Calculations on an isolated Zn atom adsorbed at the B-type ledge of Ag(111) (triangular microfacet geometry) with transition-state theory on RPBE with r2SCAN+rVV10's prefactor (remark: the same calculation in r2SCAN+rVV10 missed its lab check on barriers; only a scale, as the barrier is under 3 kT) yield a single-path rate of adatom descent at the step via the hopping mechanism at 25 °C of 1.4e+11 s⁻¹, a single-path rate of adatom descent at the step via the hopping mechanism at 100 °C of 2.4e+11 s⁻¹, a single-path rate of adatom descent at the step via the hopping mechanism at 250 °C of 4.4e+11 s⁻¹ and a single-path rate of adatom descent at the step via the hopping mechanism at 400 °C of 6.2e+11 s⁻¹. With transition-state theory on PBEsol with r2SCAN+rVV10's prefactor, we obtain for a single zinc adatom at an A-type step, with its square microfacet, on Al(111) (remark: the same calculation in r2SCAN+rVV10 missed its lab check on barriers) a single-path rate of adatom descent at the step via the hopping mechanism at 25 °C of 1.9e+09 s⁻¹, a single-path rate of adatom descent at the step via the hopping mechanism at 100 °C of 7.4e+09 s⁻¹, a single-path rate of adatom descent at the step via the hopping mechanism at 250 °C of 3.6e+10 s⁻¹ and a single-path rate of adatom descent at the step via the hopping mechanism at 400 °C of 8.8e+10 s⁻¹.